clean p(2×2)-reconstructed Si(100) surface with asymmetric dimers, band of the Si-O stretch of O bonded to Mo and Si (mixed with the Mo-O stretch of O bonded to Mo and Si; one mode per cell) at the reacting site after the step MoO2Cl2 → MoO2Cl* + Cl*, 1.2 nm² per periodic cell by GGA-PBEsol (remark: the product may have lower forms) => harmonic frequency 748 cm^-1
α-quartz SiO2(0001) with 9.7 geminal silanols per nm², band of the O-H stretch of hydrogen-bonded OH bonded to Si (the lower in wavenumber of 2 such; 7 modes per cell), 1.4 nm² cell by rev-vdW-DF2 (remark: such values missed their lab check in r2SCAN+rVV10) => intensity-weighted ⟨ν̃_harm⟩ 3240 cm^-1